DFT results

DFT (r2SCAN) predicts that SrMgAl2 (space group Cmcm) has a shear modulus of 32.3 GPa, a Young's modulus of 77.2 GPa, a Poisson ratio of 0.19, a density of 2.75 g/cm³, a hydrostatic bulk modulus of 41.7 GPa and a universal anisotropy index of 0.18.

DFT (r2SCAN) predicts that CrNpOS2 (space group C2/m) has a shear modulus of 63.5 GPa, a Young's modulus of 160 GPa, a Poisson ratio of 0.26, a density of 7.40 g/cm³, a hydrostatic bulk modulus of 111 GPa and a universal anisotropy index of 0.10.